| compound | case | functional | remark | position of the 0/-2 defect level above the bixbyite In2O3 valence band maximum [eV] |
|---|---|---|---|---|
| near-interface oxygen interstitial in a-Al2O3/bixbyite-In2O3(001) | 0.0 Å into the amorphous Al2O3 from interface 2, bonded to 2 Al + 1 O at charge +2, bonded to 4 In at charge -2 | HISS | one site in one model; the defect moves or rebonds away from this site; the same calculation in HSE06 missed its lab check | 3.19 |